DFT results

CsKCd2As2 in P4mm
functional: DFT (PBEsol)
remark: without LO-TO splitting
highest-frequency Γ mode without LO–TO splitting: 173 cm^-1

AgCuZnSiTeSe3 in P1
functional: DFT (PBEsol)
polycrystalline P-wave velocity: 4.073 km/s
aggregate shear-wave velocity VS: 2.017 km/s
Debye temperature derived from elastic moduli: 235.8 K

CdMg3SeTe3 in Amm2
functional: DFT (PBEsol)
aggregate shear-wave velocity VS: 1.733 km/s
Debye temperature derived from elastic moduli: 183.2 K

Na2HgSe2 in I4/mmm, (001)-plane biaxial strain: +1.6%
functional: DFT (PBEsol)
atomic volume: 29.9 Å³/atom

RuPtP in F-43m
functional: DFT-LDA
remark: without LO-TO splitting
highest-frequency Γ mode without LO–TO splitting: 332 cm^-1

KInGe in P-6m2
functional: RPA@r2SCAN
heat of formation: -0.14 eV/atom

Ba2CdO3 in C2/c
functional: r2SCAN+D3(BJ)
computed energy gap: 2.59 eV

kawazulite (Bi2Te2Se), +3% strain applied along the [1-100] axis
functional: r2SCAN+D3(BJ)
atomic volume: 33.3 Å³/atom

Pd3Se2 in R32, P = 7.5 GPa
functional: PBEsol+DMFT
computed energy gap: 0.00 eV

gamma-magnesium orthogermanate, +1.5% strain applied along the [001] axis
functional: GW (G₀W₀@HSE06)
computed minimum vertical band gap: 6.620 eV
experiment: Mg2GeO4 (spinel, Fd-3m): optical gap = 5.1 eV (film, spectroscopic ellipsometry)

strontium arsenide in P-3m1
functional: DFT-LDA
heat of formation: -1.15 eV/atom
experiment: Sr3As2 (phase not stated): formation enthalpy = -147.3 kcal/mol (298 K)

Ga4TeSeS2 in Cm, +2% biaxial strain parallel to (100), zero out-of-plane strain
functional: rVV10
energy relative to the unstrained structure: 6.349 meV per atom
average in-plane stress (tensile positive): 1.858 GPa

Al5P4Sb in Cm
functional: r2SCAN meta-GGA
minimum optical phonon frequency ω_min at the Γ point (imaginary modes negative): 78.07 cm^-1

AuGeTe4 in C2/m
functional: DFT-LDA
electronic density of states near the Fermi level (within about 0.2 eV): 0.536 states/eV per atom

SrMg2InGe in I4mm
functional: r2SCAN meta-GGA
ρ: 4.217 g/cm^3
avg. NN distance rNN: 2.889 Å
a: 4.577 Å
cell length c: 12.17 Å
Ge-site bond length averaged over the 5 nearest neighbours: 2.763 Å

MgCd2O3 in Cc
functional: r2SCAN meta-GGA
heat of formation: -1.72 eV/atom